formula  space group  case  method  remark  result
ordered GeSe0.5Te0.5  -  sheet, uniaxial strain of +3% parallel to the shortest primitive vector  evGW0@r2SCAN  -  computed VBM–CBM gap 1.00 eV
hexagonal CaZnOTe  #186  -  PBEsol  -  bulk modulus B0 55 GPa
rhombohedral CaPbC2O6  #148  -  LDA  without LO-TO splitting  top zone-centre optical mode 1448 1/cm
minrecordite CaZnC2O6  -  -  PBEsol  -  me* 1.02 m0